First-principles data

a KCoO₂(110) slab (space group P1) was studied in r²SCAN, where its specific surface energy equals 0.33 J/m^2.
Within r²SCAN+rVV10, a CsMoO₃F(201) slab (space group P4̄2₁m) is found to have a specific surface energy of 0.46 J/m^2.
Within r²SCAN+rVV10, a CaY₂S₄(111) slab (space group Cmmm) is found to have a specific surface energy of 0.63 J/m^2.
Within r²SCAN, a Zr₄RuSi₄(112) slab (space group C2/m) is found to have a specific surface energy of 1.87 J/m^2.
a Ti₄CrMnInAl(112) slab (space group Pmm2) was studied in r²SCAN, where its specific surface energy equals 1.83 J/m^2.
Within GGA-PBEsol, the (111) surface of Ca2Nb2O6F (space group Fd-3m) is found to have a specific surface energy of 0.46 J/m^2.
a Bi₃Os₃O₁₁(110) slab (space group Pn3̄) was studied in r²SCAN, where its specific surface energy equals 1.21 J/m^2.
Within GGA-PBEsol, a Fe₅SiB₂(102) slab (space group I4/mcm) is found to have a specific surface energy of 2.69 J/m^2.
a CuFe₂GeC₂O₄F₁₂(111̄) slab (space group C2/c) was studied in r²SCAN+U+rVV10 (remark: may be polar), where its specific surface energy equals 0.64 J/m^2.
a K₂AgHgAsSe(112̄3) slab (space group P3̄m1) was studied in r²SCAN+rVV10, where its specific surface energy equals 0.58 J/m^2.
a Mn₃GeB(100) slab (space group Pm3̄m) was studied in r²SCAN, where its specific surface energy equals 1.21 J/m^2.
a BNO₄(111) slab (space group P2₁/c) was studied in r²SCAN+rVV10 (remark: perhaps lowered by a distortion), where its specific surface energy equals 0.36 J/m^2.
Within r²SCAN+rVV10, a BaMgP₂(011) slab (space group Pnma) is found to have a specific surface energy of 0.72 J/m^2.
Within r²SCAN, a CsCl-type rubidium fluoride(110) slab is found to have a specific surface energy of 0.32 J/m^2.
The (10-11) surface of InSn2Sb (space group R3m) was studied in r²SCAN+rVV10, where its specific surface energy equals 0.77 J/m^2.
a CdMnGeO₄(201) slab (space group Pnma) was studied in r²SCAN+U+rVV10, where its specific surface energy equals 1.16 J/m^2.